DFT results

ScSbSe2Te [R3m] by MACE-MPA-0+D3(BJ) (machine-learned potential) -> C44 15.90 GPa, Poisson's ratio (Hill) 0.244
TaSi5C6 [P3m1] by PET-OMAD-S (machine-learned potential) -> C44 53.72 GPa, Poisson's ratio (Hill) 0.284